DFT results

Task: estimate the r²SCAN result for Ta4Co4Si7 (I4/mmm, #139).
Answer: elongation of the equilibrium crystal habit 1, flatness of the Wulff construction 1, fraction of the Wulff shape covered by the predominant {hkl} family 28 %, average surface energy γ_avg of the Wulff particle 2.38 J/m^2, 5 nm particle formation energy -0.348 eV/atom and sphericity (Wulff construction) 0.97

Task: estimate the r2SCAN+rVV10 result for TaNi5(0 0 1) surface (Cmmm, #65) (non-spin-polarized).
Answer: surface energy σ 3.00 J/m^2